TaNb2WTe8 [Imm2] by rev-vdW-DF2 -> theoretical VBM–CBM gap 0.0 eV
K3AsS4 [I-43m] by r²SCAN -> E_form -1.0 eV per atom
Zr2NbB6 [R-3m] by PET-OMat-S (machine-learned potential) -> E_form -0.9 eV per atom
C12H24N2S2 [P-1], at 1.5 GPa by r2SCAN+D3(BJ) -> mh* (harmonic average over directions) 7.170 m_0
Ta [Im-3m] by PBEsol -> DOS within ~0.2 eV of EF 1.329 states/eV per atom, ⟨vF⟩ 6.071 10⁵ m/s
C12F8N4S2 [C2/m] by r2SCAN+D3(BJ) -> mean radius of the first coordination shell around the fluorine site 1.314 Å
BaScSiF [P4/nmm] by LDA -> theoretical VBM–CBM gap 0.4 eV
HfCoGe [Pnma], (010) plane strained biaxially by +4.5%, remaining dimensions unchanged by PBEsol -> DOS within ~0.4 eV of EF 0.724 states/eV per atom, ΔE vs. the undeformed cell 65.82 meV/atom, half-trace of the in-plane stress tensor (compression negative) 14.41 GPa